Simulation summary

According to DFT (r2SCAN), an O vacancy holding two H in amorphous InGaZnO4 (mean over sites) (remark: a learned potential made the glass; not checked against measurements) has a min. single-hop barrier (2 metal-bound H → 1 metal-bound H + OH, charge 0) of 1.27 eV and a minimum single-hop migration barrier of H among metal sites, q = 0 of 0.76 eV.